compound & space group & case & method & result & measured \\
\hline
Al5N2PAs2 & Imm2 & - & DFT-r2SCAN & density 3.475 g/cm³; mean distance to the nearest neighbour 2.090 Å; lattice constant a 3.585 Å; lattice constant b 18.59 Å; lattice constant c 4.929 Å; mean distance from the Al site to its first shell of neighbours 2.113 Å & - \\
CuS2TaO7 & Cmcm & - & r²SCAN+D3(BJ) & density 4.943 g/cm³; mean distance to the nearest neighbour 1.670 Å; lattice constant b 7.209 Å; lattice constant c 7.090 Å; mean distance from the Cu site to its 4 nearest neighbours 2.233 Å & - \\
Ti2PbSr3O9 & P-3m1 & - & DFT-r2SCAN & density 6.059 g/cm³; mean distance to the nearest neighbour 2.128 Å; lattice constant a 5.669 Å; lattice constant c 6.991 Å; mean distance from the Ti site to its 6 nearest neighbours 1.956 Å & - \\
Co3Ti4Nb2 & P-3m1 & - & DFT-PBEsol & density 7.334 g/cm³; mean distance to the nearest neighbour 2.554 Å; lattice constant a 4.292 Å; lattice constant c 7.863 Å; mean distance from the Co site to its first shell of neighbours 2.739 Å & - \\
CdPb3S4 & Pmn21 & - & DFT-HSE06 & density 7.002 g/cm³; mean distance to the nearest neighbour 2.739 Å; lattice constant a 11.56 Å; lattice constant b 5.937 Å; lattice constant c 5.957 Å; mean distance from the Cd site to its 6 nearest neighbours 2.895 Å & - \\
TiSe2 & R-3m & - & r²SCAN+D3(BJ) & density 5.074 g/cm³; mean distance to the nearest neighbour 2.547 Å; lattice constant a 3.533 Å; lattice constant c 18.69 Å; mean distance from the Ti site to its 6 nearest neighbours 2.547 Å & TiSe2 (hexagonal, P-3m1): density 5.26 g/cm³ \\
Ag2LiCl3 & Cmcm & - & DFT-r2SCAN & density 4.535 g/cm³; mean distance to the nearest neighbour 2.613 Å; lattice constant a 5.458 Å; lattice constant b 16.33 Å; lattice constant c 5.408 Å & - \\
B2 AlRu & Pm-3m & -0.8% (110) biaxial strain & DFT-r2SCAN & density 8.101 g/cm³; mean distance to the nearest neighbour 2.562 Å; shortest distance from Ru to its first shell of neighbours 2.562 Å; longest distance from Ru to its first shell of neighbours 2.586 Å; strain normal to the (110) plane 0.562 % & unstrained AlRu (CsCl type (B2), Pm-3m): density 7.87 g/cm³ (theoretical density) \\